crystal; symmetry; method; remark; result
tetragonal RuIr4; I4/m, No. 87; r2SCAN; -; volume 14.1 Å³ per atom
triclinic CuSO4·5H2O; P-1, No. 2; r2SCAN+rVV10; -; "bulk over shear modulus 2.47; longitudinal sound speed 5.04 km/s; transverse sound speed 2.59 km/s; mean sound speed 2.90 km/s; Debye temperature 427 K; minimum lattice thermal conductivity 1.4 W/(m K)"
triclinic Ho2Au5F21; P-1, No. 2; HSE06; 4f levels left out; theoretical band gap 4.02 eV
triclinic CsH2ClF8; P-1, No. 2; r2SCAN+SOC; -; r2SCAN gap with the coupling 3.08 eV